Simulation summary

Ag (111) on a CaF₂ (111) substrate was studied in r2SCAN+rVV10, where its interfacial separation equals 2.71 Å.